Simulation summary

compound; symmetry; theory; G_H [GPa]; Young's modulus (Voigt–Reuss–Hill average) [GPa]; Poisson's ratio ν_H in the Hill approximation; speed of sound (longitudinal, polycrystalline) [km/s]; isotropic aggregate V_S [km/s]; Debye temperature Θ_D from the average sound velocity [K]
Sc2Ge3; Immm, no. 71; PET-MAD-S 1.6 (machine-learned potential); 55.81; 137.1; 0.229; 5.412; 3.211; 397.5